Calculated properties

Ta4Nb3Mn (space group P4/mmm) was studied in r2SCAN, where its reflectivity at 450 nm equals 52 %, its reflectivity at 550 nm equals 55 %, its reflectivity at 633 nm equals 59 % and its reflectivity at 650 nm equals 60 %.